DFT results

compound & space group & system & method & remark & surface energy γ [J/m^2] \\
\hline
rubidium cadmium tin telluride (Rb$_{2}$CdSnTe$_{4}$) & I$\bar{4}$2m, No. 121 & (100) surface, 8.8 Å film & PBEsol & - & 0.19 \\
strontium iridium silicide (SrIrSi) & P2$_{1}$3, No. 198 & (001) surface, 6.4 Å film & PET-MAD-S 1.6 (machine-learned potential) & - & 1.30 \\
beryllium mercury zinc selenide (Be$_{2}$HgZnSe$_{4}$) & Cm, No. 8 & (010) surface, 5.8 Å film & PBEsol & - & 0.34 \\
Zn$_{4}$STe$_{3}$ & I$\bar{4}$2m, No. 121 & (100) surface, 14.7 Å film & r²SCAN & - & 0.72 \\
intermetallic WPt$_{5}$ & Cmmm, No. 65 & (100) surface, 5.8 Å film & r²SCAN & - & 2.36 \\
intermetallic W$_{3}$Mo$_{3}$Al$_{2}$ & R32, No. 155 & (10$\bar{1}$0) surface, 10.1 Å film & EAM (force field) & - & 1.87 \\
beryllium zinc sulfide (BeZn$_{2}$S$_{3}$) & Imm2, No. 44 & (010) surface, 11.0 Å film & PBEsol & - & 0.57 \\
VRh & P4/mmm & (110) surface, 3.8 Å film & HISS & doubtful: it includes the strain energy of another functional's geometry & 2.71 \\
Ca3Ga4Si2 & C2/m & (110) surface, 7.8 Å film & r2SCAN+D3(BJ)-ATM & - & 1.26 \\
intermetallic ScZr$_{2}$Au$_{6}$ & C2/m, No. 12 & (010) surface, 7.7 Å film & PET-MAD-S 1.6 (machine-learned potential) & - & 1.16 \\
strontium palladium indium silicide (SrPd$_{2}$InSi) & P4/nmm, No. 129 & (100) surface, 8.7 Å film & r²SCAN & - & 0.94 \\
intermetallic RuPdGa$_{2}$ & P4/mmm, No. 123 & (110) surface, 8.6 Å film & PET-MAD-S 1.6 (machine-learned potential) & - & 1.53 \\